Simulation summary

N_2O≡Si dangling bond near the Si(001)/Si₂N₂O interface (3.4 Å into the amorphous Si2N2O from interface 2, total charge 0, reaction: Si-H + H2O → Si-OH + H2) was studied in r2SCAN+rVV10 + transition-state theory with a kT/h prefactor (remark: one path at one site in one model; not checked against measurements), where its decadic logarithm of the forward rate constant in 1/s, corrected for zero-point energy, at 125 °C equals -7.2, its decadic logarithm of the forward rate constant in 1/s, corrected for zero-point energy, at 400 °C equals 1.3, its log10 k_r (s⁻¹, ZPE-corrected, T = 125 °C) equals -16.6 and its log10 k_r (s⁻¹, ZPE-corrected, T = 400 °C) equals -4.3.

gaseous ZrCl3(OPh) (name: trichloro(phenoxo)zirconium) was studied in ωB97M-V//ωB97X-D3(BJ), where its Zr 4d character of the added electron's orbital in the geometry-optimised anion equals 69 %, its Zr 5s character of the added electron's orbital in the geometry-optimised anion equals 12 %, its Cl 3p character of the added electron's orbital in the geometry-optimised anion equals 9 %, its portion of the geometry-optimised anion's extra-electron orbital falling outside the shells occupied in the free atoms equals 7 % and its RMS radius of the excess-electron orbital in the relaxed anion equals 1.7 Å.

Within r2SCAN ΔSCF on r2SCAN+rVV10 geometries, a C atom (bonded to 3 H and Al; one of 2 alike) of intact adsorbed AlHMe2 on clean RuAl(110) (adsorbate coverage of 1.00 per nm²) (remark: not checked against measurements; partly dissociated, with a bond stretched by over 18%; at best metastable, as a reacted form is lower) is found to have a core-level C 1s binding-energy shift (relative to C bonded to 3 H and Al in gaseous AlHMe2, after adding the adsorbate-free surface's work function) of -2.35 eV, an initial-state part of the C 1s shift (relative to C bonded to 3 H and Al in gaseous AlHMe2, after adding the adsorbate-free surface's work function) of -0.04 eV and a final-state (screening) part of the C 1s shift (relative to C bonded to 3 H and Al in gaseous AlHMe2, after adding the adsorbate-free surface's work function) of -2.31 eV.

An In atom (bonded to 5 O; 3.94 Å from the defect) at an O vacancy holding one H (charge +1; as H on metal; the missing O was bonded to 2 In and 1 Ga; nearest metals Ga at 1.6 Å, In at 2.2 Å, In at 2.6 Å, In at 3.2 Å and In at 3.6 Å) in amorphous In-Ga-Zn oxide (In:Ga:Zn = 3:1:1) was studied in LAK on r2SCAN geometries (remark: such values missed their lab check, which had only other elements; a learned potential made the glass), where its nuclear quadrupole interaction constant C_Q(¹¹⁵In) equals 228 MHz.

Within DFT-r2SCAN, P on C's site in 4H-SiC in P63mc (4H polytype, charge +1, C3v symmetry, atom: the defect's P, with 4 Si as neighbours) is found to have a largest eigenvalue of the on-site force-constant matrix (all other atoms held fixed) of 27.1 eV/Å², an intermediate principal value of the onsite force-constant tensor Φ_ii (all other atoms clamped) of 26.5 eV/Å² and a smallest eigenvalue of the on-site force-constant matrix with all other atoms held fixed of 26.3 eV/Å².

The reaction CF3C2H4SH → C3H4F3S* + H* (by S-H scission) on bare Cu(111) surface (A = 0.88 nm² per cell) was studied in optB88-vdW//r2SCAN+rVV10 (remark: not checked against measurements), where its energy change from isolated reactants to adsorbed products, surface annealed equals -1.33 eV.

Within HSE06 ΔSCF on r2SCAN geometries, a Ga atom (neighbours O at 1.75, 1.76 and 1.79 Å; nearest metal Ga at 3.04 Å; 2.08 Å from the defect) at an O vacancy (charge +2; the missing O was bonded to 2 Ga and 1 Zn; nearest metals Zn at 1.9 Å, Ga at 2.1 Å, Ga at 2.7 Å, In at 3.6 Å and Ga at 3.8 Å) in InGaZnO₄ (amorphous) (remark: not checked against measurements; a learned potential made the glass; includes a lasting rearrangement of the glass; without the cell's charged background, about 0.2 eV higher per unit of positive charge) is found to have a gallium 2p core-level binding energy minus its mean value in the film without defects of 0.98 eV.

a regular O atom near the interface of amorphous SiO2 on amorphous InGaZnO4 (model 2) (3.4 Å into the amorphous InGaZnO4 from interface 2, total charge +1, reaction: O-H → H on another O, sought towards the channel's middle) was studied in HISS + transition-state theory with a kT/h prefactor (remark: one path at one site in one model; an end point may not be fully relaxed; the products have a lower arrangement; not checked against measurements), where its log10 k_r (s⁻¹, ZPE-corrected, T = 125 °C) equals 0.4 and its log10 k_r (s⁻¹, ZPE-corrected, T = 400 °C) equals 5.8.

wurtzite AlN with Mg on 4.17% of the cation sites and O on 4.17% of the anion sites (zero stress, single Al₄₆Mg₂N₄₆O₂ SQS, monodomain state) was studied in r2SCAN+rVV10 (remark: this method missed its lab check), where its piezoelectric strain coefficient d33 equals 5.6 pm/V, its piezoelectric strain coefficient d31 equals -2.3 pm/V, its piezoelectric strain coefficient d15 equals -2.7 pm/V and its clamped-film piezoelectric coefficient d33,f along c equals 4.27 pm/V.

Within LAK on r2SCAN geometries, a Ga atom (bonded to 4 O; 3.76 Å from the defect) at interstitial H (charge +1; as a hydroxyl; nearest metals Ga at 2.4 Å, In at 2.7 Å, In at 2.8 Å, Ga at 3.1 Å and Ga at 3.3 Å) in amorphous indium gallium oxide with an atomic In:Ga ratio of 1:1 (remark: such values missed their lab check; a learned potential made the glass) is found to have a ⁷¹Ga quadrupolar coupling constant C_Q of 8.2 MHz.

Within optB88-vdW//rev-vdW-DF2, the reaction RhF4* → RhF3* + F* on Rh(111) (remark: this method puts whole depositions too far uphill) is found to have a reaction energy with each species adsorbed separately of 0.23 eV.

Within ωB97M-V//ωB97X-D3(BJ), the gas-phase reaction HfCpCl3 + SiF(OH)(OSiH3)2 → Hf(OSiF(OSiH3)2)Cl3 + CpH (second reactant: a molecular model of a silanol beside a fluoride; surface modeled: silica) (remark: not checked against measurements) is found to have a ΔH_r(T = 298 K) of 9.0 kJ/mol, a molar Gibbs energy change on reaction at 100 °C and a pressure of 1 bar of 22.6 kJ/mol, a molar Gibbs energy change on reaction at 200 °C and a pressure of 1 bar of 26.5 kJ/mol, a molar Gibbs energy change on reaction at 300 °C and a pressure of 1 bar of 30.6 kJ/mol and a molar Gibbs energy change on reaction at 400 °C and a pressure of 1 bar of 34.7 kJ/mol.

Within DFT-r2SCAN, a Ga atom (bonded to 6 O; 3.82 Å from the defect) at an O vacancy holding one H (charge +1; as H on metal; the missing O was bonded to 2 In and 1 Ga; nearest metals Ga at 1.9 Å, In at 2.2 Å, In at 2.4 Å, Ga at 3.0 Å and Ga at 3.4 Å) in amorphous indium gallium oxide with an atomic In:Ga ratio of 1:2 (remark: such values missed their lab check; a learned potential made the glass) is found to have a ⁷¹Ga quadrupolar coupling constant C_Q of -21.6 MHz and an asymmetry η_Q of the quadrupole coupling tensor of 0.39.

Within PBE0-D3(BJ), the gas-phase reaction SnEt4 + H2S → SnEt3(SH) + C2H6 is found to have an imaginary frequency of the transition state (absolute value) of 1111 cm-1, a transition-state S-H bond length (bond being broken) of 1.777 Å, a transition-state Sn-C bond length (bond being broken) of 2.432 Å, a transition-state C-H bond length (bond being formed) of 1.342 Å and a transition-state Sn-S bond length (bond being formed) of 3.040 Å.

the fragmentation [RuS]⁺ → [Ru]⁺ + S (gas phase) was studied in ωB97M-V//ωB97X-D3(BJ) (remark: not checked against measurements; unsure, as CCSD(T) disagrees; includes a large, rough spin-orbit shift; a ground state's spin is unsure; an atom's spin-orbit lowering may be too small), where its dissociation energy D_0 equals 2.46 eV.

Within rev-vdW-DF2, the reaction Ni(CH2CHCH2)(Cp)* → Ni(CH2CHCH)(Cp)* + H* on Ni/Si-terminated NiSi(111) precovered with 2.6 Si per nm² (in-plane cell area 1.16 nm²) is found to have a breaking C-H bond distance at the TS of 1.57 Å, an imaginary frequency of the transition state (magnitude, rigid slab) of 1073 cm-1, a net adsorbate charge at the transition state from Bader analysis of -0.97 e and a zero-point energy correction to the forward activation energy of -0.18 eV.

the bond-breaking step that turns adsorbed CH₂C into adsorbed CHC plus hydrogen adatom on Hf/N-terminated HfN(100) was studied in RPBE//rev-vdW-DF2 (remark: the program warned about an electronic state), where its E_a from the adsorbed reactant equals 0.29 eV.

Within transition-state theory on HSE06-D3(BJ)//r2SCAN+rVV10, the reaction O-H* + Ru(dmbd)(CO)3 → O-Ru(CO)3(dmbd·H)* (Ru(dmbd)(CO)3 = tricarbonyl(2,3-dimethylbutadiene)ruthenium) at a full inhibitor layer of trimethoxy(propyl)silane (bound by Si(nPr)(OMe)3 + H* → SiC5H13O2* + CH4O; 2.8 per nm²), less one molecule per cell, on OH-terminated amorphous SiO₂ (4.1 OH nm⁻²) (1.45 nm² periodic slab, gas held at 10 Pa) (remark: not checked against measurements; an unconfirmed saddle; one patch of a glass that a learned potential made; the slab has a lower form; with estimated vibrations) is found to have a log10 of the forward rate constant from the adsorbed state (s⁻¹) at 250 °C of -9.5.

Within DFT-r2SCAN, fcc Ir Σ9 (221)[11̄0] symmetrical tilt grain boundary with Al impurity (most favorable segregation site, 1 solute per 0.89 nm²) is found to have a shortest Al–Ir interatomic distance involving the solute of 2.62 Å, a Bader charge on the Al solute atom of 2.32 e and a Voronoi volume of the Al solute of 14.2 Å³.

Within r2SCAN+rVV10, the ligand transfer F* + Si(CH3)4 → CH3* + SiF(CH3)3, which hands CH3 to a top In atom (originally bonded to 6 F) on InF₃(011̄2) surface (surface area of 1.17 nm² per cell) (remark: not checked against measurements) is found to have an energy of adsorption before the reaction step (negative if bound) of -0.44 eV, a reaction energy from the separated reactants to the separated products of -0.01 eV, an energy of the adsorbed product state with respect to the separated reactants of -1.05 eV and an E_des(product) of 1.05 eV.

Within r2SCAN + transition-state theory with r2SCAN vibrations, CuAl in C2/m, no. 12 (off-stoichiometric, +0.2 at.% Cu, cell angle beta = 125 deg) (remark: this method missed its lab check on diffusion in compounds; leaves out a mechanism that could be faster; a lower path may exist) is found to have a local Arrhenius slope −k_B ∂ln D/∂(1/T) at 300 °C for net-transport, non-tracer D of whole formula units along a of 2.01 eV, a common logarithm of the a-axis net-transport diffusivity (not the tracer value) of whole formula units in cm²/s at 100 °C of -27.4, a common logarithm of the a-axis net-transport diffusivity (not the tracer value) of whole formula units in cm²/s at 300 °C of -17.8, a common logarithm of the a-axis net-transport diffusivity (not the tracer value) of whole formula units in cm²/s at 400 °C of -15.2, an a-axis Arrhenius prefactor of the formula-unit diffusivity for net mass transport, non-tracer of 0.9 cm²/s and an activation volume for net-transport (non-tracer) diffusion of whole formula units along the a axis of 0.75 atomic volumes.

Within DFT-r2SCAN, Sn diffusing by the vacancy mechanism in TiAlN₂ in I4₁/amd, no. 141 (ordered alloy, substitutional on the N site, paired with a N vacancy) (remark: this method missed its lab check) is found to have an extrinsic diffusion activation energy (fixed vacancy concentration) of 2.09 eV.

Within rev-vdW-DF2, In on Sn's site in free-standing monolayer SnO is found to have a q at E_F = E_VBM + E_g/2 of -1 e.

Within r2SCAN + a wind-force scattering model, the exchange of a solute V atom with a neighboring Mo vacancy in Mo in Im3̄m, no. 229 (d = 2.73 Å, Δ(x, y, z) = (0.5, 0.5, 0.5) in fractional coordinates) (remark: this method missed its lab check; its sign is often wrong in transition metals) is found to have an electron-wind parameter K = ρZ_wind for I ∥ jump vector, counted negative when the wind drives the atom along the electron flow of 74 uOhm cm.

The reaction CoI* + Cl* → Co vacancy + CoClI(g) at a top Co atom (originally bonded to 5 Cl) on CoCl₂(101̄4) surface (surface area of 1.49 nm² per cell) was studied in ωB97M-V//r2SCAN+rVV10 (remark: not checked against measurements), where its energy to desorb the etch product equals 3.06 eV.

an O vacancy in a stack of orthorhombic Hf0.5Zr0.5O2 between W(001) electrodes (4.1 Å from the electrode's outer plane at interface 1, in the orthorhombic Hf0.5Zr0.5O2, at a site bonded to 1 Hf + 2 Zr, 7.5×10¹³ per cm²) was studied in DFT-HSE06 (remark: one site in one model), where its defect-to-electrode electron transfer (Bader charge analysis) equals -0.02 and its shortest interatomic distance across the vacancy (Zr–Hf) equals 3.43 Å.

the bond scission of adsorbed CH₃OH that gives CH₃* and OH* on Si-terminated MoSi₂(112) with the tetragonal crystal structure was studied in harmonic transition-state theory on rev-vdW-DF2 (remark: this method missed its lab check on barriers), where its log10 of the forward rate constant in s⁻¹ at 200 °C equals 6.0, its log10 of the forward rate constant in s⁻¹ at 300 °C equals 7.5, its log10 of the forward rate constant in s⁻¹ at 400 °C equals 8.5, its base-10 logarithm of the per-site reverse rate constant in s⁻¹ at 300 °C and unit coverages equals -12.5 and its log10 of the reaction probability per gas-surface collision at 300 °C equals -3.1.

The Hᵢ–P_{Si} center in beta-Si₃N₄ in P6₃/m, no. 176 (net spin moment: 0 μB for charge +2, 1 μB for charge +1, metastable defect configuration for charge +1) was studied in HISS (remark: one charge is never the lowest (negative U); the pair isn't bound at some charges; this method missed its lab check), where its (2+/+) defect level above the top of the valence band equals 4.81 eV and its (2+/+) defect level below the bottom of the conduction band equals 1.81 eV.

Within r2SCAN+rVV10, the reaction Cl* + H* → HCl(g) (recombinative desorption) at neighbouring atoms of two dimers in one row (Si-Cl and Si-H) on otherwise hydrogen-terminated silicon (001)-(2×1) with one phosphorus atom just below the adsorption site (A = 2.36 nm² per surface cell) is found to have a ZPE correction to the barrier of -0.09 eV and a difference in zero-point energy between the separated products and the reactant state (products minus reactant) of -0.08 eV.

the gas-phase dissociative electron attachment e⁻ + hfac → CF3C(O)CHCO + CF3⁻ (parent molecule: the neutral radical of the hexafluoroacetylacetonato ligand) was studied in r2SCAN-D4//ωB97X-D3(BJ) (remark: not checked against measurements), where its E_th (thermochemical, 0 K) equals -0.64 eV.

the reaction Mo(cyclo[CCHCHCHCH])(Cp)* → Mo(Cp)* + cyclo[CCHCHCHCH]* on Si-terminated Mo3Si(110) was studied in rev-vdW-DF2 (remark: this method puts whole depositions too far uphill), where its reaction energy with each species adsorbed separately equals -0.24 eV.

one Co atom on free-standing pristine monolayer 1H-WSe2, at 2% biaxial tension was studied in RPBE on r2SCAN+rVV10 geometries (remark: not checked against measurements), where its barrier to cross the sheet from its most stable binding site equals 0.73 eV.